Simulation summary

orthorhombic Sc$_2$NiIn$_2$Sn$_4$ (space group Cmmm); r²SCAN; heat of formation -0.38 eV per atom